## CH3C adsorbed on Mo(110)
rev-vdW-DF2 results
adsorbate net charge from Bader charge analysis: -0.87 e
ΔΦ_ads at an area of 1.12 nm² per adsorbate: -0.21 eV
ω_max of the adsorbate (harmonic): 2963 1/cm

## Zn(Me-amd) adsorbed on Ir(111), Me-amd: N,N'-dimethylacetamidinate
rev-vdW-DF2 results
remark: some starts fell apart, so it may be short-lived
adsorbate net charge from Bader charge analysis: 0.20 e
ΔΦ_ads at an area of 1.03 nm² per adsorbate: -1.87 eV
ω_max of the adsorbate (harmonic): 3084 1/cm

## Me-amd adsorbed on Rh(111), Me-amd: N,N'-dimethylacetamidinate
rev-vdW-DF2 results
adsorbate net charge from Bader charge analysis: -0.23 e
ΔΦ_ads at an area of 1.01 nm² per adsorbate: -1.37 eV
ω_max of the adsorbate (harmonic): 3065 1/cm

## iPrOH adsorbed on dried amorphous SiO2, with strained, exposed Si and 1.4 free OH per nm², coverage 0.69 per nm², intact
r²SCAN+rVV10 results
remark: one small patch, and a learned potential made the glass; the surface is metastable, as it has a lower form; at best metastable, as a reacted form is lower in r2SCAN+rVV10
Q_Bader(adsorbate), net: 0.04 e
vacuum energy level shift on adsorption: -1.09 eV